Simulation summary

When vacancy-trapped argon in Pt (#225) (Ar coordinated by 12 Pt) is calculated with RPBE on rescaled r2SCAN geometries (remark: not checked against measurements; run without spin, though r2SCAN would give the crystal moments; the small cell strains the interstitial, raising its energy), the binding energy of interstitial argon to the vacancy excluding ZPE (positive for attraction) is 4.84 eV and the energy released when the vacancy captures an interstitial Ar atom (positive if exothermic, with r²SCAN zero-point correction) is 4.84 eV.